Computed values

Pb2Cs2STe2 (space group C2/m) was studied in CAM-B3LYP, where its theoretical energy gap equals 3.55 eV.
Ni2PtRu7 (space group P3m1) was studied in PET-OMat-S (machine-learned potential), where its Hill-averaged shear modulus GH equals 123.6 GPa, its Young's modulus (Voigt–Reuss–Hill average) equals 320.7 GPa, its elastic tensor component C11 equals 453.6 GPa, its elastic tensor component C12 equals 179.4 GPa, its elastic tensor component C13 equals 160.5 GPa and its elastic tensor component C33 equals 472.2 GPa.